Within transition-state theory on rev-vdW-DF2//r2SCAN+rVV10, the reaction Ge-H* + BCl3 → Ge-BCl2* + HCl (ligand exchange on a hydrogen-ended surface) on H-passivated Ge(100)-(2×1), each dimer atom bonded to one H (1.28 nm² supercell) (remark: not checked against measurements) is found to have a log10 of the reaction rate per free site in s⁻¹ from the gas at 1 Torr and 100 °C of -11.8, a log10 of the reaction rate per free site in s⁻¹ from the gas at 1 Torr and 200 °C of -8.9, a log10 of the reaction rate per free site in s⁻¹ from the gas at 1 Torr and 300 °C of -6.9, a log10 of the reaction rate per free site in s⁻¹ from the gas at 1 Torr and 400 °C of -5.5, a log10 of the rate coefficient in s⁻¹ for crossing the barrier out of the adsorbed state at 100 °C of -3.7 and a log10 of the rate coefficient in s⁻¹ for crossing the barrier out of the adsorbed state at 200 °C of -0.1. Within r2SCAN meta-GGA, hydrogen interstitial defect in a-In-Ga-O, In/Ga = 1/2 (q = -1, hydroxyl, r(O–Ga) = 2.01 Å, r(O–In) = 2.20 Å, r(H···O) = 2.42 Å for the next-nearest O) (remark: a learned potential made the glass; this method's wavenumbers just missed their lab check) is found to have a harmonic vibrational frequency of the O-H stretch of 3622 1/cm, a d_O-H of 0.973 Å and a Bader charge of the hydrogen atom of 0.58 e. Within r2SCAN+rVV10, the reaction Al-N + HCl → Al-Cl + H-N of one molecule with one Al-N bond in a-AlN (for one 1.85 Å bond chosen for a low-energy transition state, attacked Al bonded to 4 N, leaving N bonded to 4 Al at 88°, 92° and 113° to that bond) (remark: a learned potential made the glass) is found to have a computed HOMO–LUMO gap at Γ of the initial molecule-free cell of 2.69 eV. Within LAK on r2SCAN geometries, an O atom (bonded to 1 In, 2 Ga and 1 Zn; 2.92 Å from the defect) at an O vacancy holding two H (charge 0; as two H on metals; the missing O was bonded to 1 In, 1 Ga and 1 Zn; nearest metals Ga at 1.9 Å, Zn at 2.3 Å, In at 2.5 Å, Ga at 2.8 Å and Ga at 3.1 Å) in amorphous InGaZnO₄ (remark: such values missed their lab check; a learned potential made the glass; includes a lasting rearrangement of the glass; the sign means little, as η is near 1) is found to have a ¹⁷O QCC (C_Q) of 3.14 MHz. The reaction Ge2H6(g) + Cl* → GeH3* + GeH3Cl(g) (exchange with a surface group; the two bonds swap partners) at a surface Si atom that is rebonded to a step on Si(001)-(2×1):Cl with rebonded SB steps (4.73 nm² supercell) was studied in rev-vdW-DF2//r2SCAN+rVV10 (remark: not checked against measurements; other bonds change too; the product isn't quite the equation's), where its E(separated products) − E(separated reactants) equals 1.23 eV, its product-complex energy relative to the separated reactants (products adsorbed, not yet desorbed) equals 1.05 eV and its energy needed to release the adsorbed product into the gas phase equals 0.18 eV. Within PBEsol on rescaled r2SCAN geometries, a free-standing 1.18 nm thick (111) film of Al3Sc [Pm-3m] (5 atomic layers, with 3.5 F atoms/nm² adsorbed in an ordered layer on the top face, 300 K, current along [10-1]) (remark: not checked against measurements) is found to have a ballistic conductance per unit width G/W of 4.81 G₀/nm, a ballistic Landauer conductance per cross-sectional area G/A of 0.317 ×10¹⁵ S/m², a ratio of ballistic conductance per cross-sectional area to that of the bulk of 0.550, a (σ/τ)/(σ/τ)_bulk at equal constant τ of 0.228 and a ballistic conductance ratio G/G_clean (same crystallographic direction) of 0.907. Within rev-vdW-DF2//r2SCAN+rVV10, the reaction N-H* + N-Hf(NEtMe)3* → (N)2Hf(NEtMe)2* + HNEtMe (later ligand exchange; following N-H* + Hf(NEtMe)4 → N-Hf(NEtMe)3* + HNEtMe; the grafted Hf is bonded to one NH and one NH2 of the surface) on β-Si3N4(0001) with 6.0 NH2 and 6.0 NH per nm² (1.50 nm² cell) (remark: r2SCAN+rVV10 missed its lab check on barriers) is found to have a ΔE‡ of 0.63 eV and a reverse activation barrier measured from the adsorbed final state of 0.62 eV. the electron-induced dipolar dissociation of gaseous C₂N₂ into NCC⁻ and N⁺ (parent molecule: cyanogen) was studied in ωB97M-V//ωB97X-D3(BJ) (remark: not checked against measurements), where its thermochemical reaction threshold ΔE(0 K) equals 20.33 eV.